DFT results

PBEsol predicts that PdPtCu₂ in P4/mmm (remark: doubtful: the cell and its end members may not have kept one structure) has a ΔH_mix relative to PdCu (Pm3̄m) and PtCu (Pm3̄m) of -11.56 meV atom⁻¹.